Simulation summary

r2SCAN+rVV10//rev-vdW-DF2 run on reaction RhCp(CO)2* → Rh(cyclo[CCHCHCHCH])(CO)2* + H* on Rh(211) (remark: the same calculation in rev-vdW-DF2 missed its lab check; the barrier may be too low, as DFT didn't follow the whole path; it probably has a faster way to split; the slab's lower magnetic state isn't used) finished: apparent activation energy relative to the gas-phase reactant = -4.85 eV
rev-vdW-DF2 run on BCl3* → BCl2* + Cl* on Mo(321) precovered with 23.4 B/nm², simulation cell of 1.11 nm² in the surface plane (remark: this method missed its lab check on clean surfaces' barriers; the layer has a lower arrangement that the search missed; the saddle has no imaginary mode on a rigid slab; the surface itself rearranges; counts from the reactant's rearranged layer) finished: apparent activation energy relative to the gas-phase reactant = -0.92 eV
optB88-vdW//rev-vdW-DF2 run on CH3C(CH3)O(a) → CH3CCH3(a) + O(a) step on the C49-TiSi2(021) slab terminated by Si (bulk cell with a < c < b) (remark: the same calculation in rev-vdW-DF2 missed its lab check) finished: apparent activation energy relative to the gas-phase reactant = -1.06 eV
RPBE//rev-vdW-DF2 run on reaction O2* → 2 O* on Ru(0001) precovered with 1.3 chd per nm², 1.59 nm² cell, chd: 1,3-cyclohexadiene (remark: the search may have missed a lower arrangement of the layer; any barrier to entering the layer is left out; the saddle is mainly another motion than the bond's breaking) finished: apparent activation energy relative to the gas-phase reactant = -1.49 eV
r2SCAN+rVV10//rev-vdW-DF2 run on SiO* → O* + Si* on Si-terminated tetragonal MoSi2(112) (remark: the same calculation in rev-vdW-DF2 missed its lab check) finished: apparent activation energy relative to the gas-phase reactant = -1.82 eV
RPBE//rev-vdW-DF2 run on reaction Al(CH3CH(CH2)CH3)2(iPr-amd)* → Al(CH3CH(CH2)CH3)2* + iPr-amd* on Al/Co-terminated CoAl(110), iPr-amd: N,N'-diisopropylacetamidinate finished: apparent activation energy relative to the gas-phase reactant = 1.92 eV
optB88-vdW//rev-vdW-DF2 run on Si3H8* → SiH3SiH2SiH2* + H* on the Si-terminated CoSi2(111) surface (remark: the same calculation in rev-vdW-DF2 missed its lab check; the saddle is mainly another motion than the bond's breaking) finished: apparent activation energy relative to the gas-phase reactant = -0.26 eV
optB88-vdW//rev-vdW-DF2 run on the reaction IrF6* → IrF5* + F* on Ir(111) precovered with 7.8 Si per nm², 1.03 nm² cell (remark: the same calculation in rev-vdW-DF2 missed its lab check on clean surfaces' barriers; the surface itself rearranges; further bonds break past the saddle; the top lies below the separated reactants or products) finished: apparent activation energy relative to the gas-phase reactant = -4.72 eV
RPBE//rev-vdW-DF2 run on reaction Cu(dmap)2* → Cu(CH3N(CH3)CH2C(CH3)O)(dmap)* + H* on Al-terminated θ-CuAl2(001) precovered with 15.9 Al per nm², 1.83 nm² cell, dmap: 1-dimethylamino-2-propoxide finished: apparent activation energy relative to the gas-phase reactant = -1.09 eV, TS energy shift, covered minus clean surface, gas-referenced = 0.21 eV
RPBE//rev-vdW-DF2 run on dissociation of adsorbed SiFI3 into SiFI2* and I* on Si-terminated t-WSi2(112) (tetragonal) (remark: the saddle is mainly another motion than the bond's breaking) finished: apparent activation energy relative to the gas-phase reactant = 0.66 eV
RPBE//rev-vdW-DF2 run on the reaction SiH2F2* → SiHF2* + H* on Ni/Si-terminated NiSi(111) finished: apparent activation energy relative to the gas-phase reactant = 0.46 eV
RPBE//rev-vdW-DF2 run on CH3CH(CH3)CH3* → CH3CH(CH2)CH3* + H* on the Al-terminated Al3Ta(110) surface finished: apparent activation energy relative to the gas-phase reactant = 1.98 eV